## trigonal Cs3Sb2Br9, uniaxial strain ∥ [1-100]: -1%
MACE-MPA-0+D3(BJ) (machine-learned potential) results
energy relative to the unstrained cell: 0.213 meV/atom
uniaxial stress, positive in tension: -0.181 GPa

## CoFe (Pm-3m), uniaxial strain ∥ [111]: +2%
PBEsol results
density of states within about 0.2 eV of the Fermi level: 0.751 states/eV per atom
spin polarisation near the Fermi level: -63.60 %
largest spin moment on one atom: 2.703 μB
energy relative to the unstrained cell: 4.327 meV/atom
uniaxial stress, positive in tension: 6.444 GPa
measured: unstrained CoFe (Pm-3m): ordered moment 2.9 μB (for Fe, ordered alloy, neutron diffraction and magnetometer)